First-principles data

HSE06 predicts that a substitutional Mn impurity at the Zr site in m-ZrO2 (charge 0, spin 3/2, about C1 symmetry, nucleus: Zr with 7 O at 2.06 to 2.28 Å, 3.3 Å from the atom with the most spin) (remark: hardly checked against measurements for such a metal; the isotropic part lacks core polarization) has a Zr-91 spin-dipolar hyperfine constant A_dip (A∥ = A_iso + 2A_dip) of -0.46 MHz. LC-ωPBE-D3(BJ)/SMD//B3LYP-D4 predicts that Al-P bond oxidation in an aqueous medium with Br2 as the oxidizing agent (AlP represented by an AlCl2(H2O)-PH2 cluster) (stepwise oxidation mechanism, 3 additional explicit waters, etchant concentration 1 mol/L) (remark: this method missed its lab check; rough, as its top isn't a saddle; the metal has fewer neighbors than in many solids, so may react far more easily than its film; the metal may hold too few waters; ωB97M-V's barriers on metals are below measured ones) has a maximum Gibbs energy rise from the reactants or any minimum to a later transition state at 25 °C of 13.1 kJ mol⁻¹ and a common logarithm of the transition-state theory (TST) rate per bond per second in 1 molar etchant at 25 °C of 10.5. G0W0@ωB97X-D3(BJ)//ωB97X-D3(BJ) gives gaseous InMe2(CH2SiMe3) (name: dimethyl(trimethylsilylmethyl)indium) (remark: not checked against measurements) an IE of occupied level 14, numbered from the top with degenerate levels merged of 23.1 eV, an IE of occupied level 15, numbered from the top with degenerate levels merged of 23.6 eV, an IE of occupied level 16, numbered from the top with degenerate levels merged of 23.6 eV and an IE of occupied level 17, numbered from the top with degenerate levels merged of 23.7 eV. r2SCAN gives a pair made of the Be interstitial and a substitutional B impurity at the Ga site in wurtzite GaN [P6_3mc, No. 186] (charge +2, Cs symmetry, local vibrational mode: the 13th highest of 13, mostly of atoms other than the defect's B and Be, in a phonon gap) (remark: its lab check passed, but had no case like this) a Δω_harm (¹¹B→¹⁰B at defect B) of 1.0 cm^-1. r2SCAN predicts that thorium diffusion along the CSL heterointerface of Ir(111) and N-terminated TaN(0001) in the WC structure (16:13 lattice match, 13.9° rotation, strains of 2.7% and 2.7% in TaN) (remark: this method missed its lab check; an idealized interface) has a Q along [1-21] (formation + migration) of 4.20 eV. HSE06-D3(BJ)//r²SCAN+rVV10 gives the etch step *AlBr2 + HBr(g) → *AlBr2-Br + H (on 1 O) (HBr splitting its H-Br bond; once the site has reacted with 2 HBr) on bare α-Al2O3(0001) (1.37 nm² cell) (remark: the reference surface relaxed to a lower form; the site starts with other ligands than the equation's) a calculated pre-reaction bandgap of the thin slab with surface states of 5.00 eV, a highest occupied level of the slab relative to the vacuum level before reaction of -7.56 eV, an E_LUMO − E_vac of the slab before reaction of -2.56 eV and a calculated Eg of the thin slab with adsorbed products, surface states included of 4.26 eV. r²SCAN on HSE06 geometries gives a pair made of a C self-interstitial and a substitutional S atom in diamond (C) (charge +1, spin 1/2, about C1 symmetry, nucleus: C with 4 C at 1.51 to 1.56 Å, 2.26 Å from the atom with the most spin) a net unpaired spin inside the atomic Voronoi polyhedron of 0.032 electrons. RPBE predicts that lateral C diffusion within the coincidence-lattice interface of Ir(111) on Ti-terminated TiN(111) (16:13 lattice match, 13.9° rotation, strains of 0.8% and 0.8% in TiN) (remark: the same calculation in r2SCAN missed its lab check; an idealized interface; metastable, as the host can rebuild around the defect) has a relative energy of substitutional C, referenced to the most stable C state there of 2.18 eV. r2SCAN predicts that a pair made of a substitutional N impurity at the O site and a substitutional La impurity at the Zr site in HfZrO4 [Pc, No. 7] (polar orthorhombic phase, Hf and Zr in alternate (001) planes, charge +2, at a 3-fold site of O, C1 symmetry, atom: the defect's N, with 2 O, 2 Hf and 1 La as neighbours) has a largest eigenvalue of the on-site force-constant matrix (all other atoms held fixed) of 33.5 eV/Å², a self-force constant along the middle principal axis with the rest of the lattice frozen of 16.7 eV/Å² and a minimum principal value of the onsite force-constant tensor Φii (all other atoms clamped) of 15.4 eV/Å². rev-vdW-DF2 gives SiH3N(CH3)2* dissociation to SiH2N(CH3)2* + H* over Si-precovered, Si-terminated tetragonal WSi2(112) (14.5 adatoms/nm²) (lateral cell area: 1.24 nm²) (remark: this method missed its lab check on clean surfaces' barriers; the search may have missed a lower arrangement of the layer) an Ea from the adsorbed reactant of 0.75 eV and an ETS − E(gas-phase reactant) of -0.39 eV. r²SCAN+rVV10//rev-vdW-DF2 predicts that Si3H8* → SiH3SiHSiH3* + H* on F-precovered, Si-terminated Mo3Si(110) (14.8 F/nm²) (lateral cell area: 1.35 nm²) (remark: the same calculation in rev-vdW-DF2 missed its lab check on clean surfaces' barriers; the surface itself rearranges; the layer rearranges into a lower form than its reference; it may split as it lands; counts from the reactant's rearranged layer; may include a further rebuilding of the surface) has an Ea from the adsorbed reactant of 0.90 eV. HSE06 on r²SCAN geometries gives an O atom (bonded to 4 Zn at 1.92 to 2.11 Å) (the lower in coupling of 2 such) in non-crystalline In-Zn oxide of metal composition In:Zn = 1:5 (pristine, quenched model 6) (remark: such values missed their lab check; a learned potential made the glass; the sign means little, as η is near 1) a C_Q(¹⁷O) of 2.44 MHz. RPBE//rev-vdW-DF2 gives the reaction Ir(hfac)(CO)2(g) + 1/4 CH3OH(g) → Ir(s) + Hhfac(g) + 9/4 CO(g) (Hhfac: hexafluoroacetylacetone (enol), hfac: hexafluoroacetylacetonate) (remark: this method missed its lab check, putting depositions too far uphill) a reaction energy (electronic) of 1.54 eV, a ΔG_rxn (200 °C, each gas at 1 bar) of -0.07 eV, a ΔG_rxn (300 °C, each gas at 1 bar) of -0.38 eV and a ΔG_rxn (400 °C, each gas at 1 bar) of -0.68 eV. PBEsol on rescaled r²SCAN geometries predicts that a free-standing (0001) slab, 1.03 nm thick, of Pd2Al3 [P-3m1, No. 164] (10-atomic-layer slab, Al-terminated on both sides, unrelaxed spacing of 1.02 Å to the subsurface Pd layer) (remark: not checked against measurements) has a formation energy per atom relative to the parent bulk crystal at 0 K of 0.305 eV per atom and an excess energy normalized by the nominal surface area at 0 K of 1.59 J/m². r2SCAN gives polar orthorhombic (Pca21) Hf0.5Zr0.5O2 with Ce on 6.25% of the cation sites (clamped to the polar phase's (001) plane at +3% biaxial strain, in its own lowest orientation, one quasi-random Hf15Zr15Ce2O64 cell) (remark: not checked against measurements) an energy referenced to the polar Pca21 film of -21.3 meV per formula unit. PBEsol gives the band of the Ga-O stretch of O bonded to Ga and Si (mixed with the Si-O stretch of O bonded to Ga and Si; 2 modes per cell) at the reacting site after the step O-H* + O-SiH2(NHtBu)* → (O)2SiH2* + tBuNH2 (earlier: SiH2(NHtBu)2 binds at O-H and loses NHtBu as tBuNH2) on amorphous InGaZnO4 with a surface OH density of 6.9 nm⁻² (A_cell = 1.2 nm²) (remark: one small patch, and a learned potential made the glass; the product may have lower forms) an average length of the stretching bonds of 1.800 Å. PBEsol on r²SCAN+rVV10 geometries gives the RuO2/o-Hf0.5Zr0.5O2/RuO2 stack in short circuit ((001)-oriented Pca2_1 film, O-terminated (100) electrodes) (8 cation planes thick, ordered alloy, rutile RuO2 strained to fit the film, abrupt single-domain model, polarization counted from cubic fluorite, with 1/2 O added for each outermost cation at its top interface) (remark: not checked against measurements; sensitive to spin; such voltages were far off in lab checks, mostly with the wrong sign) a top-minus-bottom electron barrier asymmetry at D = 0, expressed as a voltage of 1.33 V. r²SCAN+rVV10 predicts that MoCl5 adsorbed on the clean p(2×2) Si0.5Ge0.5(100) surface with buckled dimers (coverage 0.82 per nm², reacted: split into MoCl3 (on Ge and Si) and 2 × Cl (on Si), 2 Mo-Cl bonds opened) (remark: this method missed its lab check; one random arrangement of the alloy; other products may be lower) has a reactive adsorption energy relative to the gas-phase molecule (negative = exothermic) of -4.40 eV. binary-encounter-Bethe (BEB) theory on Hartree-Fock orbitals with an ωB97M-V threshold gives gaseous GeOBr2 (name: dibromooxogermanium) (remark: this method missed its lab check) a peak electron-impact total ionization cross section (TICS) of 11.3 Å². spin-polarized r²SCAN+rVV10 on geometries relaxed without spin gives the TiN/o-Hf0.5Zr0.5O2/TiN stack in short circuit ((001)-oriented Pca2_1 film, Ti-terminated (111) electrodes) (8 cation planes thick, ordered alloy, rock-salt TiN strained to fit the film, abrupt single-domain model, polarization counted from cubic fluorite, with Hf in place of all the outermost cations at its top interface, polarized toward the top interface) (remark: the same calculation in HSE06 missed its lab check) an n-type Schottky barrier with polarisation pointing away from the interface of 0.89 eV, a Φn (P pointing toward the interface) of 1.00 eV, an EF − EV at the interface that the polarisation points away from of 3.74 eV and a Schottky barrier for holes ΦBp (P toward the contact) of 3.63 eV. ωB97M-V/C-PCM//B3LYP-D4 predicts that the aqueous Si(SiH3)(OH)2-SiH3 + H2O reaction assisted by HF (Si–Si cleavage in a cluster model of silicon) (3 more waters included explicitly, 1 mol dm⁻³ etchant, proceeds directly with no adduct) (remark: this method missed its lab check) has a ΔG(separated reactants → reactant complex) at 25 °C of 22.1 kJ mol⁻¹. r²SCAN+rVV10 predicts that t-PbZr0.5Ti0.5O3(001) (space group P4mm) between TiC(001) electrodes in short circuit (17 cation planes thick, ending in PbO, ordered alloy, rock-salt TiC strained to fit the film, abrupt single-domain model, planes counted from the interface that the polarization points away from) (remark: not checked against measurements; the electrode is strained by up to 7.7%) has a polar cation–anion offset (out of plane, cation plane no. 13) of 0.41 Å, a polar cation–anion offset (out of plane, cation plane no. 14) of 0.31 Å, a polar cation–anion offset (out of plane, cation plane no. 15) of 0.39 Å, a polar cation–anion offset (out of plane, cation plane no. 16) of 0.32 Å and a polar cation–anion offset (out of plane, cation plane no. 17) of 0.27 Å. rev-vdW-DF2 predicts that cyclo[CH2CH2CH2CH2CH2](ads) on HfSi(210) (Si-terminated, axis convention b < c < a) has a ΔZPE_ads of 0.01 eV, a sum of net atomic Bader charges over the adsorbate of -0.05 e, an adsorption-induced work function change at a coverage of one adsorbate per 1.07 nm² of -0.53 eV and a largest harmonic frequency of the adsorbed species of 3001 cm^-1. binary-encounter-Bethe (BEB) theory on G0W0 levels//ωB97X-D3(BJ) gives gaseous Ge(SiH3) (name: (silyl)germanium) (remark: this method missed its lab check) a peak electron-impact total ionization cross section (TICS) of 9.64 Å². r²SCAN ΔSCF on HSE06 geometries predicts that an O atom (bonded to 2 Si at 1.60 to 1.66 Å with an angle of 157°; 3.1 Å from the defect's centre; 0.7 Å into the amorphous SiO2 from the interface) at a Si dangling bond (backed by two Si and one Ge) (charge -1; 0.3 Å into the Si0.75Ge0.25 from the interface) in a stack of nitrided SiO2 on Si0.75Ge0.25(110) strained to Si (remark: atoms' shifts narrowly missed their lab check; one small model of the interface) has an O 1s XPS peak shift toward higher binding energy from the average position inside the amorphous SiO2 before the defect is introduced of -1.47 eV. r²SCAN+rVV10 predicts that W(CO)6 adsorbed on bare hexagonal La2O3(0001) (coverage 0.83 per nm², intact) has an adsorbate charge state from Bader charge analysis (net charge, electron gain negative) of -0.31 e and a vacuum-level change caused by the adsorbate of 0.93 eV. HSE06 predicts that a pair made of a substitutional Zr impurity at the Ga site and a substitutional Li impurity at the Ga site in β-Ga2O3 [C2/m, No. 12] (charge 0, spin 1/2, on the Ga site with 4 O at a mean 1.84 Å and the Ga site with 6 O at a mean 2.00 Å, about C1 symmetry, nucleus: Ga with 4 O at 1.83 to 1.86 Å, 3.28 Å from the atom with the most spin) has a net unpaired spin inside the atomic Voronoi polyhedron of -0.002 electrons, a net s-electron spin within the atom's projector augmented-wave sphere of -0.001 electrons, a PAW-sphere p spin population of the atom of -0.002 electrons and a d-orbital spin population in the atom's PAW sphere of 0.001 electrons. HSE06 predicts that substitutional N on the O site in amorphous Ga-Zn-O (Ga:Zn = 5:1) (O site, originally CN = 3 with r(O–Ga) = 1.84, 1.86, 2.01 Å) (remark: a learned potential made the glass; not checked against measurements, and a related check on crystals missed; a single hole may be bound too weakly; one site in one model; may include the glass's own relaxation; includes a lasting rearrangement of the glass) has a correlation energy U of 0.77 eV. B2GP-PLYP-D3(BJ)//ωB97X-D3(BJ) predicts that the gas-phase dissociative ionization e⁻ + NbCl5(OMe2) → NbCl5 + Me2O⁺ + 2 e⁻ (remark: not checked against measurements) has a thermochemical threshold at 0 K of 10.66 eV. r2SCAN gives a single Ar atom inserted into amorphous TiSi (mean across simulation boxes, uncorrected for zero-point motion) (remark: not checked against measurements; a site's energy may be too low, if the glass itself settled; a most stable site has a host atom moved to another place, and a lower one may have been missed; a learned potential made the glass) an insertion energy at the most favourable site per atom, with respect to Ar gas of 4.19 eV. r2SCAN predicts that an extra Pd atom in amorphous HfO2 (charge +2, mean over cells' lowest sites) (remark: a learned potential made the glass) has an atoms-in-molecules (AIM) charge on Pd of 0.84 e and a total spin moment M_tot of 0.0 μ_B. r²SCAN+rVV10 predicts that antipolar orthorhombic (Pbca) ZrO2 with La on 12.5% of the cation sites and Mo on 6.25% of the cation sites (stress-free, one quasi-random Zr26La4Mo2O64 cell) (remark: not checked against measurements) has a smallest of the three pseudocubic lattice parameters of 5.117 Å, an intermediate pseudo-cubic cell parameter of 5.154 Å and a pseudocubic long-axis length of 5.320 Å.